When LiCoSbO4 [No. 157] is calculated with a learned potential, on a structure that the potential relaxed and DFT didn't, the volume by a learned potential, on a structure that it relaxed and DFT didn't is 12.00 Å³ per atom, the formation energy by a learned potential, on a structure that it relaxed and DFT didn't is -1.594 eV per atom and the energy above rivals by a learned potential, on a structure that it relaxed and DFT didn't is 175 meV per atom. When Mn4NCl5 [No. 12] is calculated with r2SCAN+U+rVV10, the density is 3.62 g/cm³ and the energy above competing phases is 57 meV/atom. We ran DFT (PBE) on CaSiH6 [No. 148] and found that its net magnetic moment is 0.00 μB per atom. We ran DFT (r2SCAN) on KNbS2 [P63/mmc] and found that its formation energy is -1.39 eV per atom. We ran r2SCAN+rVV10 on Rb2PdSe4S2 [No. 84] and found that its volume is 27.9 Å³ per atom. Experimentally, ZnI2 (I41/acd) has a band gap of 4.75 eV. When ZnI2 [No. 186] is calculated with hybrid DFT (HSE06), the calculated least direct gap is 1.86 eV. We ran PBEsol+DMFT at 600 K on rock-salt CoO [No. 225] (double counting: following, kelvin: 600) and found that its magnetic ions' share of the states at the poorer edge of the gap by DMFT, taken as 0 if there is no gap or a wide band sets it is 0.0 % and its mean lasting moment of the Co atoms by DMFT is 2.9 μB. We ran DFT (r2SCAN) on HB3O5 [P21] and found that its calculated least direct gap is 8.96 eV. When LiLa2ScS5 [No. 36] is calculated with DFT (PBE), the formation energy is -1.98 eV per atom. When Ba2CoSbO6 [No. 225] (NM calculation) is calculated with r2SCAN+U, the density is 7.20 g/cm³. When POBrCl4 [No. 8] is calculated with optB86b-vdW, the formation energy is -0.85 eV per atom. We ran hybrid DFT (HSE06) on SrPbO2 [No. 43] and found that its calculated band gap is 2.35 eV.